{"formula": "hexagonal Hf₆WSb₂(101̄0) surface", "sg": "P6̄2m", "xc": "DFT (r2SCAN)", "surface energy [J/m²]": 1.4}
{"formula": "orthorhombic ReCoB(112) surface", "sg": "Pnma", "case": "no spin", "xc": "DFT (r2SCAN)", "work function [eV]": 5.1}
{"formula": "orthorhombic Al(NO₃)₂F", "sg": "Fdd2", "xc": "r2SCAN+rVV10", "net magnetic moment [μB per atom]": 0.0}
{"formula": "orthorhombic CaMnGe", "sg": "Pnma", "xc": "DFT (r2SCAN)", "shear modulus [GPa]": 46, "Young's modulus [GPa]": 109}
{"formula": "orthorhombic ordered Sc₀.₂Ga₀.₈N", "sg": "Cmc2₁", "xc": "DFT (r2SCAN)", "net magnetic moment [μB per atom]": 0.0}
{"formula": "tetragonal Cu₂FeAlTe₄(114) surface", "sg": "P4̄m2", "xc": "r2SCAN+rVV10", "surface energy [J/m²]": 0.5}
{"formula": "Ca2Mg3CdNiS7", "sg": "Pc", "xc": "DFT (r2SCAN)", "shear modulus [GPa]": 20, "Young's modulus [GPa]": 53}
{"formula": "cobalt orthoborate kotoite", "xc": "r2SCAN+U", "remark": "the magnetic order is undecided", "largest atomic moment [μB]": 2.62, "magnetisation [T]": 0.33, "lead of parallel spins over the best other order [meV per magnetic atom]": -8}
{"formula": "Ba2YTaO6", "sg": "I4/m", "xc": "DFT (r2SCAN)", "volume [Å³ per atom]": 15}
{"formula": "rhombohedral VMo₂MnB₈", "sg": "R3m", "case": "double counting: fixed, bands: r2scan, kelvin: 600", "xc": "r2SCAN+DMFT at 600 K with a fixed double counting, paramagnetic", "paramagnet's gap by DMFT [eV]": 0.0, "paramagnet's largest lasting local moment along one axis by DMFT [μB]": 1.66, "largest instantaneous local moment along one axis by DMFT [μB]": 2.40}
{"formula": "AlO(NO3)", "sg": "P61", "case": "(11-20) surface", "xc": "DFT (r2SCAN)", "remark": "may be polar", "surface energy [J/m²]": 0.7}
{"formula": "triclinic AlTi₃N₅", "sg": "P1̄", "xc": "DFT (r2SCAN)", "volume [Å³ per atom]": 10}
{"formula": "orthorhombic Cu₂Ru₂O₅", "sg": "Pna2₁", "xc": "DFT (r2SCAN)", "largest atomic moment [μB]": 0.55, "magnetisation [T]": 0.00, "size of the spin polarisation at Fermi level [%]": 0.00, "lead of parallel spins over the best other order [meV per magnetic atom]": -20}
{"formula": "rhombohedral Mg₃TiO₅", "sg": "R3̄m", "xc": "r2SCAN+rVV10", "calculated band gap [eV]": 4.2}
{"formula": "orthorhombic ScMoFeRu₃Ga₂", "sg": "Cmme", "xc": "DFT-PBEsol", "bulk modulus [GPa]": 217}
{"formula": "monoclinic CuAl₂SiTe₆", "sg": "P2/m", "case": "no spin", "xc": "r2SCAN+rVV10", "volume [Å³ per atom]": 30}